DFT results

methylated amorphous SiO2 (a model of SiOCH), with 2.8 Si-CH3 and 1.4 OH per nm², trimethylamine adsorbed, 1.45 nm² cell by r²SCAN+rVV10 (remark: one patch of a glass that a learned potential made; the slab may have a lower form) => change in surface dipole moment per simulation cell upon adsorption (positive when its positive end faces outward) 0.23 e Å, zero-point energy (ZPE) contribution to the adsorption energy 0.04 eV, harmonic-limit adsorption entropy at 250 °C, 1 bar -152 J/(mol K)
clean TiN(100) surface, H2 adsorbed on a full inhibitor layer of acetylacetone (enol) (bound by Hacac → C5H7O2* + ½ H2; 3.4 per nm²), surface cell area 1.78 nm² by r²SCAN+rVV10 => change in surface dipole moment per simulation cell upon adsorption (positive when its positive end faces outward) 0.00 e Å, work function change upon adsorption -0.01 eV, zero-point energy (ZPE) contribution to the adsorption energy 0.14 eV, harmonic-limit adsorption entropy at 250 °C, 1 bar -109 J/(mol K)
a-Si3N4 slab terminated by NH2 (4.3 nm⁻²) and NH (4.3 nm⁻²), aniline adsorbed, surface cell area 1.16 nm² by r²SCAN+rVV10 (remark: one patch of a glass that a learned potential made; the reference surface relaxed to a lower form; the slab has a lower form) => change in surface dipole moment per simulation cell upon adsorption (positive when its positive end faces outward) -0.28 e Å, zero-point energy (ZPE) contribution to the adsorption energy 0.04 eV, harmonic-limit adsorption entropy at 250 °C, 1 bar -172 J/(mol K)